DFT-PBEsol predicts that VFeCoNi [Pmmm] (remark: doubtful) has a bulk modulus B of 235 GPa. DFT-PBEsol gives Ba2GaVO6 [Fm-3m] a bulk modulus B of 169 GPa. DFT-PBEsol gives MgZrZn [P4/nmm] a bulk modulus B of 70 GPa. GFN1-xTB (tight binding) gives Pd₈Cu [I4/mmm, No. 139] a bulk modulus B of 141 GPa. DFT-r2SCAN predicts that CuFePb [P4/nmm] has a bulk modulus B of 84 GPa. DFT-PBEsol gives CoCu₅ [Cmmm, No. 65] (at 5 GPa) a bulk modulus B of 199 GPa. DFT-PBEsol predicts that Hf₂TiO [Cc, No. 9] has a bulk modulus B of 158 GPa. DFT-r2SCAN gives ScRhGeAl₄ [P4/mmm, No. 123] a bulk modulus B of 108 GPa. PET-MAD-S 1.6 (machine-learned potential) gives ordered RbMg₀.₅Hg₀.₅F₃ [Fm3̄m, No. 225] a bulk modulus B of 66 GPa. DFT-r2SCAN predicts that Ta₅W₂ [C2/m, No. 12] has a bulk modulus B of 229 GPa. DFT-PBEsol gives RuAg₇ [I4/mmm, No. 139] a bulk modulus B of 131 GPa. DFT-PBEsol gives Ir₄Hg₃Si [I4/mmm, No. 139] a bulk modulus B of 211 GPa. MACE-MPA-0+D3(BJ) (machine-learned potential) predicts that CaLa₂ZrO₆ [R3, No. 146] has a bulk modulus B of 110 GPa. DFT-PBEsol gives Zr₂IrCo [R3̄m, No. 166] a bulk modulus B of 182 GPa. DFT-HSE06 predicts that Ca2MgAuN [P4/mmm] (on the lattice of Ca2MgZnN) has a bulk modulus B of 56 GPa. DFT-PBEsol predicts that ScPd₃B [Pm3̄m, No. 221] (cell parameters taken from LaPd₃B) has a bulk modulus B of 92 GPa. DFT-PBEsol gives ZnZrPd2 [P63/mmc] (on the lattice of MgZrPd2) a bulk modulus B of 121 GPa. MACE-MPA-0+D3(BJ) (machine-learned potential) predicts that ordered In₀.₄Al₀.₆P₀.₂As₀.₈ [Imm2, No. 44] has a bulk modulus B of 77 GPa. PET-OMat-S (machine-learned potential) gives La₃Fe₂Ge₂ [Immm, No. 71] a bulk modulus B of 62 GPa. PET-OMat-S (machine-learned potential) gives Sr2Pd4As3 [I-4m2] a bulk modulus B of 81 GPa. DFT-PBEsol gives Ag₂LiSbTe₄ [I4̄2m, No. 121] a bulk modulus B of 32 GPa. MACE-MPA-0 (machine-learned potential) predicts that Ti₆Bi₂P [P6̄2m, No. 189] has a bulk modulus B of 113 GPa. rVV10 gives ScSiTe3 [P-31m] a bulk modulus B of 28 GPa. DFT-PBEsol gives TiNi₆Si [P4/mmm, No. 123] a bulk modulus B of 228 GPa. DFT-HSE06 gives Rh₇Ag [Fm3̄m, No. 225] a bulk modulus B of 256 GPa. DFT-r2SCAN gives MnRu2PtNi4 [P4/mmm] (remark: doubtful) a bulk modulus B of 186 GPa. DFT (LDA) predicts that CoBr3 [C2/m] has a bulk modulus B of 32 GPa. DFT-PBEsol predicts that Rh₂CuGe [Fm3̄m, No. 225] has a bulk modulus B of 228 GPa. DFT-r2SCAN gives Cd₃P₂O₈ [P1̄, No. 2] a bulk modulus B of 69 GPa. MACE-MPA-0 (machine-learned potential) gives BaZnSi [P6₃/mmc, No. 194] a bulk modulus B of 44 GPa. PET-MAD-S 1.6 (machine-learned potential) predicts that VMo₂NbO₈ [P2/m, No. 10] has a bulk modulus B of 234 GPa. PET-MAD-S 1.6 (machine-learned potential) predicts that K₅H₄Br [R3̄m, No. 166] has a bulk modulus B of 14 GPa.